Simulation summary

According to HSE06+D3, C4Cl3CoO4Si (No. 146) (uniaxial strain ∥ [11-20]: -1.5%) has a c of 8.980 Å, a crystallographic density D_x of 1.958 g/cc, a mean nearest-neighbour distance of 1.469 Å, a minimum first-shell distance around O of 1.135 Å, a largest O–ligand distance in the first coordination shell of 1.142 Å and an average Poisson strain of 0.636 %.
According to DFT-PBEsol, Ru2PtAl4 (No. 166) has a V/N of 15 Å³/atom.
According to MACE-MPA-0 (machine-learned potential), V2MoTiN4 (No. 187) has a polycrystalline shear modulus in the Voigt-Reuss-Hill approximation of 165.8 GPa, a modulus of elasticity (Hill average) of 431.1 GPa, a single-crystal elastic constant C11 of 556.8 GPa, a single-crystal elastic constant C12 of 219.6 GPa, a single-crystal elastic constant C13 of 249.1 GPa and a single-crystal elastic constant C33 of 709.1 GPa.
According to r2SCAN-L, Mn2AlSi (No. 139) (antiferromagnetic order between adjacent (001) planes) (remark: doubtful: it includes the strain energy of another functional's geometry) has a total energy relative to the ferromagnetically initialized calculation of 20.73 meV per Mn atom.
At the MS0 level, Ba2CoCuN (No. 123) shows a V/N of 23 Å³/atom.
According to DFT-HSE06, RbKSrCr2O8 (No. 160) ((0001) in-plane biaxial strain of +3%) has a lattice parameter a of 5.917 Å, a c of 21.22 Å, a crystallographic density D_x of 3.439 g/cc, a mean nearest-neighbour distance of 1.859 Å, a minimum first-shell distance around Cr of 1.597 Å and a largest Cr–ligand distance in the first coordination shell of 1.640 Å.
At the DD-PBE0 level, cubic K3ScF6 (Fm-3m) shows a calculated E_g (direct) of 11.85 eV and a median optical excitation energy of 21.93 eV.
At the DFT-HSE06 level, MgHg2S3 (No. 44) shows a calculated bandgap of 1.5 eV.
According to DFT (LDA), SbSe (No. 44) has a density of electronic states g(E) within roughly 0.2 eV on either side of the Fermi level of 0.070 states/eV per atom.
According to r2SCAN+rVV10, C5H5Br2N (No. 29) (P = 1.5 GPa) has a calculated E_g (direct) of 2.664 eV.
According to DFT-HSE06, Cs2SnCl5Br (I4mm) has a V/N of 34 Å³/atom.
At the DFT-PBEsol level, LiInO2 (No. 166) shows a V/N of 14 Å³/atom.